Simulation summary

| formula | method | remark | result |
|---|---|---|---|
| Ni on C(111) diamond fully capped with H (one per top C atom), single-adatom limit | transition-state theory on rev-vdW-DF2 | the same calculation in r2SCAN+rVV10 missed its lab check on barriers; it has partly or wholly broken a bond of the surface; the prefactor is assumed, and may be tenfold off | Γ_hop per path in the easiest direction at 25 °C 0.0016 s⁻¹; Γ_hop per path in the easiest direction at 100 °C 2.7 s⁻¹; Γ_hop per path in the easiest direction at 250 °C 14000 s⁻¹; Γ_hop per path in the easiest direction at 400 °C 1.8e+06 s⁻¹ |
| single Co atom adsorbed on Rh(111) at a biaxial strain of −3% | transition-state theory on PBEsol | not checked against measurements | Γ_hop per path in the easiest direction at 25 °C 1.1e+10 s⁻¹; Γ_hop per path in the easiest direction at 100 °C 3.4e+10 s⁻¹; Γ_hop per path in the easiest direction at 250 °C 1.2e+11 s⁻¹ |